Calculated properties

| Formula | System | Method | Remark | Result |
|---|---|---|---|---|
| gaseous Mo(CO)(NO)⁻ | singlet, anion of: carbonyl(nitrosyl)molybdenum | PBE0-D3(BJ)//ωB97X-D3(BJ) | - | singlet–quintet electronic energy gap (E_quintet − E_singlet) 0.17 eV |
| gaseous RuCl4 | name: ruthenium tetrachloride | r²SCAN-D4//ωB97X-D3(BJ) | a ground state's spin is unsure | singlet–quintet electronic energy gap (E_quintet − E_singlet) -0.03 eV; Eel(S = 1) − Eel(S = 0) 0.19 eV |
| gaseous CoH2Cl | name: chlorodihydridocobalt | PBE0-D3(BJ)//ωB97X-D3(BJ) | a ground state's spin is unsure; a species has a lower, rearranged form | singlet–quintet electronic energy gap (E_quintet − E_singlet) -0.13 eV |
| gaseous OsI4 | name: osmium tetraiodide | r²SCAN-D4//ωB97X-D3(BJ) | - | singlet–quintet electronic energy gap (E_quintet − E_singlet) 0.20 eV; Eel(S = 1) − Eel(S = 0) 0.33 eV |
| gaseous MnI(CO)3 | name: tricarbonyliodomanganese | B2GP-PLYP-D3(BJ)//ωB97X-D3(BJ) | a ground state's spin is unsure | singlet–quintet electronic energy gap (E_quintet − E_singlet) 1.28 eV; Eel(S = 1) − Eel(S = 0) 1.02 eV |